SnSi11 (C222), neutral F interstitial, 24-atom cell, Sn-rich by AM05 → formation enthalpy -1.84 eV